| formula | space group | system | method | remark | result |
|---|---|---|---|---|---|
| TiAsCl | P3m1 | +3% (0001) biaxial strain, out-of-plane dimension fixed | optB88-vdW | without LO-TO splitting | highest-frequency Γ mode without LO–TO splitting 301 cm-1 |
| ScSbSe2Te | R3m | - | PBE+D3(BJ) | - | computed direct band gap 1.172 eV |